DFT results

SnZrSr$_{2}$O$_{6}$ (P4/mmm, No. 123)
functional: DD-PBE0
calculated energy band gap: 4.87 eV

GaCdCo$_{2}$Ir$_{2}$Ti$_{2}$ (P$\bar{4}$m2, No. 115)
functional: PBEsol
average DOS within approximately ±0.2 eV of the Fermi level: 0.396 states/eV per atom
modulus of rigidity (Hill average): 81.60 GPa
isotropic Young's modulus in the Voigt–Reuss–Hill (VRH) scheme: 217.3 GPa
elastic constant C$_{11}$: 300.4 GPa
elastic constant C$_{12}$: 148.8 GPa
elastic constant C$_{13}$: 192.3 GPa

CoLi$_{2}$Sr$_{2}$O$_{2}$Se$_{2}$ (I4/mmm, No. 139)
functional: SevenNet-l3i5 (machine-learned potential)
remark: doubtful: it relaxed to a cell whose proportions differ from the given one's by over 8%
mean atomic volume: 17.6 A^3/atom

CuF$_{2}$ (copper difluoride) (I4/mmm, No. 139)
functional: PBEsol
remark: not the ground state
calculated density: 5.515 g cm⁻³
average distance from each atom to its closest neighbor: 2.149 Å
lattice constant a: 3.515 Å
lattice parameter c: 4.949 Å
mean Cu-site bond distance (CN = 8): 2.149 Å
experiment: CuF2 (P21/c): density 4.85 g/cm³

BiPd$_{2}$Y (Pm$\bar{3}$m, No. 221)
functional: WC
remark: doubtful: it includes the strain energy of another functional's geometry
formation energy from the elements: -0.66 eV atom⁻¹

MnLi$_{2}$Cl$_{4}$ (I$\bar{4}$2m, No. 121), under biaxial strain of +0.8% in the (001) plane
functional: LDA
net magnetic moment μ: 0.71 μB per atom

Rh$_{5}$Hf (Cmmm, No. 65), under biaxial strain of -1.5% in the (100) plane
functional: r2SCAN
average DOS within approximately ±0.2 eV of the Fermi level: 1.058 states/eV per atom
mean in-plane stress (negative in compression): -5.808 GPa

NiPtFe$_{4}$ (Cmmm, No. 65), under biaxial strain of -0.8% in the (001) plane
functional: PBEsol
net magnetic moment μ: 1.85 μB per atom

Mo$_{3}$NbTiTa (P2/m, No. 10)
functional: PBEsol
formation energy from the elements: -0.09 eV atom⁻¹

Al$_{4}$Cu$_{3}$Ru (Cmmm, No. 65)
functional: MACE-MPA-0 (machine-learned potential)
formation energy from the elements: -0.38 eV atom⁻¹

SnCr$_{2}$Ag$_{2}$S$_{6}$ (C2/m, No. 12), C2/m-ordered, unlike-pair fraction 33%
functional: PBEsol
remark: doubtful: the cells may differ in a second way, such as a distortion that only some of them made, so their differences needn't come from the stated change
formation energy from the elements: -0.45 eV atom⁻¹

RaP2O6 (P-31m), on the lattice of RaAs2O6
functional: HSE06
bulk modulus B$_{0}$: 77 GPa

SrMgCoGa2 (P4/mmm), spins ferromagnetic
functional: PBEsol
net magnetic moment μ: 0.00 μB per atom

YLa$_{7}$O$_{12}$ (Pm, No. 6), 3 GPa
functional: PBEsol
mean atomic volume: 14.7 A^3/atom

GaSr$_{3}$ (P4/mmm, No. 123)
functional: r2SCAN
elastic constant C$_{33}$: 26.29 GPa
elastic constant C$_{44}$: 12.46 GPa
VRH Poisson's ratio: 0.231
polycrystalline P-wave velocity: 3.252 km/s
shear sound speed (polycrystalline): 1.923 km/s
θ$_{D}$ from elastic constants: 182.7 K

NaLaTi2O6 (P4/mmm)
functional: B3LYP
calculated energy band gap: 3.71 eV